Computed values

U3MnK2O11 in R-3c by r²SCAN+U → hull distance 0.0 meV/atom, theoretical density 6.82 g cm⁻³
RuAlCa2O6 in C2/m by DFT (r2SCAN) → conduction-band effective mass at 4° from [10−1] 7.4 m₀, electron effective mass along b 13 m₀, m_e* at 24° from the ab-plane normal 20 m₀